First-principles data

- TiAlN2 [R-3m]: DFT-LDA theoretical band gap 0.00 eV